{"formula": "ruthenium (Ru)", "sg": "P6₃/mmc, no. 194", "case": "ordered alloy with tantalum at a site fraction x = 1/16 on the ruthenium sublattice, cell formula Ru₁₅Ta, SG P6̄m2, charge 0, tensile axis [0001], other σ_ij = 0", "xc": "r2SCAN", "remark": "run without spin, though a magnetic state lies lower at the highest stress", "lateral strain normal to both the tensile axis and [21̄1̄0] at 11.2% elongation [%]": -2.0, "lateral strain normal to both the tensile axis and [21̄1̄0] at 12.5% elongation [%]": -2.3, "lateral strain normal to both the tensile axis and [21̄1̄0] at 15% elongation [%]": -2.8}
{"formula": "tungsten (W)", "sg": "Im3̄m, no. 229", "case": "ordered alloy with antimony at a site fraction x = 1/16 on the tungsten sublattice, neutral W₁₅Sb supercell, space group Pm-3m, uniaxial tension along [100], transverse stresses relaxed", "xc": "r2SCAN", "ε_trans along [010] at ε_axial = +1% [%]": -0.3, "ε_trans along [010] at ε_axial = +2.5% [%]": -0.8, "ε_trans along [010] at ε_axial = +5% [%]": -1.5, "ε_trans along [010] at ε_axial = +7.5% [%]": -2.3, "ε_trans along [010] at ε_axial = +10% [%]": -3.1, "ε_trans along [010] at ε_axial = +12.5% [%]": -3.9}
{"formula": "cubic niobium nitride (NbN)", "sg": "Fm3̄m, no. 225", "case": "pulled along [100] under a steady isostatic pressure of 4 GPa, otherwise free to deform, stress and strain zeroed after pressurization", "xc": "r2SCAN", "remark": "in r2SCAN the structure is unstable, or nearly so, even before it's strained", "ε_trans along [010] at ε_axial = +1% [%]": -0.2, "ε_trans along [010] at ε_axial = +2.5% [%]": -0.4, "ε_trans along [010] at ε_axial = +5% [%]": -0.8, "ε_trans along [010] at ε_axial = +7.5% [%]": -1.3, "ε_trans along [010] at ε_axial = +10% [%]": -1.7, "ε_trans along [010] at ε_axial = +12.5% [%]": -2.1}
{"formula": "rhombohedral germanium telluride (GeTe)", "sg": "R3m, no. 160", "case": "polar rhombohedral structure, uniaxial tension along [21̄1̄0], other stresses relaxed", "xc": "r2SCAN", "lateral strain normal to both the tensile axis and [011̄0] at 1% elongation [%]": -0.4, "lateral strain normal to both the tensile axis and [011̄0] at 2.5% elongation [%]": -1.0}
{"formula": "Nb", "sg": "Im-3m", "case": "in tension along [111], other stresses relaxed", "xc": "r2SCAN", "ε_trans along [11̄0] at ε_axial = +25% [%]": -6.8, "ε_trans along [11̄0] at ε_axial = +27.5% [%]": -7.2}
{"formula": "cubic ruthenium monosilicide (RuSi)", "sg": "Pm3̄m, no. 221", "case": "under uniaxial tension along [221], all other stress components relaxed", "xc": "r2SCAN", "remark": "past the first instability in r2SCAN", "lateral strain normal to both the tensile axis and [11̄0] at 22.5% elongation [%]": -4.9, "lateral strain normal to both the tensile axis and [11̄0] at 25% elongation [%]": -5.4, "lateral strain normal to both the tensile axis and [11̄0] at 27.5% elongation [%]": -6.0, "lateral strain normal to both the tensile axis and [11̄0] at 30% elongation [%]": -6.5}
{"formula": "hexagonal germanium (Ge)", "sg": "P6₃/mmc, no. 194", "case": "hexagonal-diamond structure, in tension along [0001], other stresses relaxed", "xc": "r2SCAN", "lateral strain normal to both the tensile axis and [21̄1̄0] at 15% elongation [%]": -1.0, "lateral strain normal to both the tensile axis and [21̄1̄0] at 17.5% elongation [%]": -1.1, "lateral strain normal to both the tensile axis and [21̄1̄0] at 20% elongation [%]": -1.2, "lateral strain normal to both the tensile axis and [21̄1̄0] at 22.5% elongation [%]": -1.2}
{"formula": "SiC", "sg": "F-43m", "case": "in compression along [110], other stresses relaxed", "xc": "r2SCAN", "remark": "past the first instability in r2SCAN", "transverse strain perpendicular to the loading direction and to [001] at 24% compressive strain [%]": 5.6}
{"formula": "hexagonal chromium disilicide (CrSi₂)", "sg": "P6₂22, no. 180", "case": "C40-type, [21̄1̄0] tensile loading, transverse and shear stresses relaxed", "xc": "r2SCAN", "ε_trans along [0001] at ε_axial = +15% [%]": -3.3, "ε_trans along [0001] at ε_axial = +17.5% [%]": -4.0, "ε_trans along [0001] at ε_axial = +20% [%]": -4.8, "ε_trans along [0001] at ε_axial = +22.5% [%]": -6.0}
{"formula": "hexagonal silicon (Si)", "sg": "P6₃/mmc, no. 194", "case": "hexagonal-diamond structure, in tension along [2-1-10], other stresses relaxed", "xc": "r2SCAN", "lateral strain normal to both the tensile axis and [0001] at 1% elongation [%]": -0.2, "lateral strain normal to both the tensile axis and [0001] at 2.5% elongation [%]": -0.6, "lateral strain normal to both the tensile axis and [0001] at 5% elongation [%]": -1.2, "lateral strain normal to both the tensile axis and [0001] at 7.5% elongation [%]": -1.9, "lateral strain normal to both the tensile axis and [0001] at 10% elongation [%]": -2.7, "lateral strain normal to both the tensile axis and [0001] at 12.5% elongation [%]": -3.6}
{"formula": "AlN", "sg": "P63mc", "case": "ordered alloy with C on 1 of 8 N sites, wurtzite structure, neutral Al8N7C cell of symmetry Cm, in tension along [0001], other stresses relaxed", "xc": "r2SCAN", "remark": "the structure may change to another form before the highest stress; the cell distorts with no load, and only one orientation of that was followed", "ε_trans along [112̄0] at ε_axial = +5.9% [%]": -1.9, "ε_trans along [112̄0] at ε_axial = +8.4% [%]": -2.2, "ε_trans along [112̄0] at ε_axial = +10.9% [%]": -2.4, "ε_trans along [112̄0] at ε_axial = +13.4% [%]": -2.5, "ε_trans along [112̄0] at ε_axial = +15.9% [%]": -2.6}
{"formula": "hexagonal indium nitride (InN)", "sg": "P6₃mc, no. 186", "case": "WZ, [101̄0] tension, other σ_ij = 0", "xc": "r2SCAN", "ε_trans along [1̄21̄0] at ε_axial = +15% [%]": -3.3, "ε_trans along [1̄21̄0] at ε_axial = +16.2% [%]": -3.1, "ε_trans along [1̄21̄0] at ε_axial = +16.9% [%]": -3.0, "ε_trans along [1̄21̄0] at ε_axial = +17.2% [%]": -2.6}